| Compound | Theory | Remark | Substitution energy (Ta taken from solid Ta, Ni returned to ferromagnetic solid Ni) [eV] | Segregation energy (from the like site 4.0 Å deep, negative if this site is favored) [eV] |
|---|---|---|---|---|
| Ni(111) (FM state) with Ta on one Ni site 2.0 Å deep | rev-vdW-DF2 | this method missed its lab check on pure metals | -1.28 | -0.31 |